DFT results

At the r²SCAN+rVV10 level, elpasolite Cs2NaLuCl6 (#225) shows a D_calc of 3.83 g/cm^3, an energy relative to the most stable decomposition products of -32 meV atom⁻¹ and a cohesive energy (E_coh) of 4.02 eV/atom. At the r²SCANh level, beta-MnO2 shows a net spin moment of 0.0 Bohr magnetons per atom. At the Quantum ESPRESSO (PBE) level, 20 µm thick 2H-C with a doping concentration of 2×10¹⁵ cm⁻³ (remark: an upper limit) shows a log10 of the tunneling current density at breakdown of -20 A/cm². At the r²SCAN level, LaNiGa2 (#63) shows an E_form of -0.7 eV/atom. According to HSE06, with the vacuum from r²SCAN, the (0001) surface of delafossite CuAlO2 (R-3m) has a HSE06 depth of the valence band maximum below the vacuum level of 3.70 eV and an electron affinity (EA) from the HSE06 hybrid functional of 0.23 eV. At the r²SCAN level, α-MoGe2 shows a net spin moment of 0.0 Bohr magnetons per atom. According to VASP (PBEsol), the Σ5(210) grain boundary in tantalum with co-segregated boron and beryllium has a grain boundary energy of -1.08 J m-2, a strengthening/embrittling energy (positive if embrittling) of -0.844 eV per solute and an expansion normal to the grain boundary of 0.873 Å. At the GGA-PBE level, Cs3Cu8Se6 (#12) shows a net spin moment of 0.0 Bohr magnetons per atom. According to r²SCAN, Cs2LaGaO4 (#82) has a net spin moment of 0.0 Bohr magnetons per atom. At the r²SCAN+rVV10 level, Hf2ReCu (Fm-3m) shows an atomic volume of 17 Å³ per atom. At the rev-vdW-DF2 level, a (0001)-oriented surface of CaPb2I6 (#166) shows an IP of 6.5 eV. At the DFT code (PBE, five facets) level, TiN (B1) under conditions of nitrogen richness 0.32 shows a {100} facet exposure percentage of 100 %, a Φ_avg of 2.87 eV, a spread of the work function Φ of 0 meV and an average surface stress of 4.32 N/m. According to r²SCAN, LaAlSi (P4/nmm) has a calculated band gap of 0.0 eV. Experiment gives BaMnO3 (β, hexagonal, P63/mmc) a density of 6.07 g/cm³ (pycnometry). At the r²SCAN+U level, 2H-BaMnO3 (#194) shows a D_calc of 5.83 g/cm^3. According to r²SCAN, ScOs4Al8 (#139) (remark: the magnetic order is undecided) has a maximum on-site magnetic moment of 0.36 μB, a saturation magnetic polarisation J_s of 0.04 T, a magnitude of the spin polarisation of the Fermi-level density of states of 33 % and an energy by which FM order is favored over the best competing order of 0.0 meV per magnetic atom. At the r²SCAN level, Hf2Pb2B (#164) shows an atomic volume of 22 Å³ per atom. According to r²SCAN+rVV10, ZnSO4 (Cmcm) has a net spin moment of 0.0 Bohr magnetons per atom. Experiment gives YSF (hexagonal β, P63/mmc) a density of 3.97 g/cm³ (X-ray density). At the r²SCAN+D4 level, YSF (#186) shows a D_calc of 4.00 g/cm^3 and an energy relative to the most stable decomposition products of 46 meV atom⁻¹. At the GGA-PBE level, AcNi2 (P6/mmm) shows an E_form of -0.3 eV/atom. At the r²SCAN level, H_i in Sm5Pd2Sb (#140) (remark: 4f moments left out) shows a binding energy of an extra hydrogen atom to the host lattice of 1.04 eV, a volume change on inserting one H atom of 2.8 Å3 and a net cell magnetic moment change ΔM for one added H atom of 0.00 μB. According to r²SCAN+rVV10, Li2SiTe3 (#36) has a calculated band gap of 1.6 eV. According to r²SCAN, K3ScV2O8 (P-3m1) has an E_form of -2.8 eV/atom. According to r²SCAN+rVV10, a (001)-oriented surface of Ba2CuO2I (#12) has an IP of 4.7 eV. According to r²SCAN, BN: monolayer hexagonal BN with 1 O added, and 2 B and 1 N removed, structure c94c93 has an energy referenced to the starting point of -1.78 eV. According to r²SCAN+rVV10, RbTa2AsS2 (#194) (NM calculation) has an atomic volume of 19 Å³ per atom. According to DD-r²SCANH with spin-orbit coupling, Hf(HPO3)2 (P21/c) has a DD-r2SCANH minimum direct gap minus fundamental gap of 0.00 eV. According to NEVPT2, orthorhombic LaInO3 has a ⁴A2→⁴T2 transition energy of Cr³⁺ of 1.98 eV and a Cr³⁺ ⁴T1(F) band energy of 2.99 eV. At the r²SCAN level, Tl2Cu11Se7 (I4/mmm) shows an atomic volume of 18 Å³ per atom. According to r²SCAN, Fe2PdCuSb2 (Pmma) has a maximum on-site magnetic moment of 2.88 μB, a saturation magnetic polarisation J_s of 0.64 T, a magnitude of the spin polarisation of the Fermi-level density of states of 20 % and an energy by which FM order is favored over the best competing order of 13 meV per magnetic atom. At the r²SCAN+rVV10, against HSE06's band edges level, As_Se in RbLaSe2 (#166) shows an energy of the defect's acceptor level (E_VBM = 0) of 1.48 eV and a distance of the deepest charge transition level from the closer band edge of 1.48 eV. According to r²SCAN+D4, alpha-AuSe (C2/m) has a D_calc of 9.60 g/cm^3, an energy relative to the most stable decomposition products of -68 meV atom⁻¹ and a D(E_F) of 0.10 per eV per atom. According to GGA-PBEsol, the system with formula Ga4As3Sb has an energy relative to the phase-separated binaries of 25.4 meV atom⁻¹.